GGA-PBEsol predicts that Ta2RbNaS4 [P-3m1, no. 164] has a C13 of 38.18 GPa, a C33 of 159.8 GPa, a C44 of 45.17 GPa, a ν (Hill average) of 0.235, a longitudinal wave velocity of the polycrystalline aggregate of 4.834 km s⁻¹ and an isotropic aggregate V_S of 2.844 km s⁻¹.

vdW-DF-cx gives CsZnAs [P63/mmc] a C13 of 11.93 GPa, a C33 of 54.62 GPa, a C44 of 17.65 GPa, a ν (Hill average) of 0.224, a longitudinal wave velocity of the polycrystalline aggregate of 3.589 km s⁻¹ and an isotropic aggregate V_S of 2.141 km s⁻¹.